First-principles data

With GGA-PBE, we obtain for AuCuSn2 intermetallic (space group P-3m1) an elastic stiffness coefficient c13 of 51.98 GPa, an elastic stiffness coefficient c33 of 141.4 GPa and an elastic stiffness coefficient c44 of 35.07 GPa. Calculations on a sheet of 3R-MoSSe (space group R3m) (2 layers) with LDA (remark: doubtful) yield a valence band maximum below the vacuum level of 5.93 eV. With PET-OMAD-S (machine-learned potential), we obtain for GaInPAs (11-20) (space group P3m1) (4.1-Å-thick slab) a surface energy σ of 0.54 J/m^2. With GGA-PBE, we obtain for Sn2ZrSiO8 (space group Cm) a cell volume per atom of 27.1 Å3/atom.